DFT results

WMo2B2 [P4/mbm, No. 127] by r²SCAN -> enthalpy of formation -0.37 eV/atom
Ni3Ir2Zn4GeSb [P3m1, No. 156] by r²SCAN -> modulus of rigidity (G) 35 GPa, E-modulus 97 GPa
LuV6S8 [P-3m1, No. 164], He_i defect by r²SCAN -> He binding energy (one added atom) -0.67 eV, ΔV on adding one He atom 4.2 Å3, change in total magnetization of the cell upon insertion of one He atom 0.00 μB
Fe2Pd7 [C2/m], (311) surface by r²SCAN -> electron work function 4.87 eV
In5Se [C2/m, No. 12] by r²SCAN -> calculated density 6.54 g/cm³, cohesive energy 2.59 eV/atom, DOS at E_F 0.35 per eV per atom
ZrSi2 [Cmcm], (151) surface by r²SCAN -> surface energy 1.65 J/m2
Sr2HfTiO6 [Pc, No. 7] by r²SCAN -> volume 12.8 Å^3/atom
olivine Mg2GeO4 by HSE -> calculated VBM–CBM gap 5.48 eV; vs expt.: Mg2GeO4 (spinel, Fd-3m): optical gap 5.1 eV (film, spectroscopic ellipsometry)
CaAg7BeIn23As16Se16 [P1] by HSEsol -> calculated VBM–CBM gap 0.57 eV
WRe3Fe4P4 [Pmc2_1, No. 26] by r²SCAN -> volume 11.7 Å^3/atom
TiRh3In2 [Cmmm, No. 65] by r²SCAN -> calculated density 10.22 g/cm³, formation energy ΔE_cp relative to the most competing phases 13 meV atom⁻¹, cohesive energy 4.98 eV/atom, DOS at E_F 0.40 per eV per atom
La3ScO [Pm-3m], (111) surface by r2SCAN+rVV10 -> electron work function 3.36 eV
Pd6Zn2B [I4/m], neutral Zn vacancy, Zn-rich by r²SCAN -> defect formation energy 2.33 eV
ZnNi12O6(OH)8F6 [C2/m, No. 12] by r2SCAN+U -> volume 8.9 Å^3/atom
Rb2Pt2CuAg [C2/m] by r²SCAN -> calculated density 7.26 g/cm³, cohesive energy 2.87 eV/atom
AgZn2InS4 [Pmn21] by HSE -> net spin moment 0.00 μB/atom
Cs3K9B24O40Br4 [Cm, No. 8] by r²SCAN -> modulus of rigidity (G) 36 GPa, E-modulus 90 GPa
Ag9Cu3V4O16 [P1, No. 1] by r²SCAN -> calculated density 6.15 g/cm³, formation energy ΔE_cp relative to the most competing phases 30 meV atom⁻¹, cohesive energy 4.48 eV/atom
Nb15O37 [C2/m, No. 12] by r²SCAN -> volume 14.1 Å^3/atom
CrCo6Be5 [Cmmm, No. 65] by r²SCAN -> bulk modulus B_0 230 GPa
CuAu3 [I4/mmm] by r²SCAN -> calculated density 16.82 g/cm³, cohesive energy 3.56 eV/atom, DOS at E_F 0.26 per eV per atom
YAgF4 [Cm, No. 8], (40-1) face by r²SCAN -> surface energy 0.61 J/m2
BeGa2Se4 [I-42m, No. 121] by DD-r2SCANH with spin-orbit coupling -> difference between the lowest direct and fundamental band gaps (E_dir − E_g) in DD-r2SCANH 0.00 eV
Sc2MoO6 [P321, No. 150] by r²SCAN -> modulus of rigidity (G) 71 GPa, E-modulus 186 GPa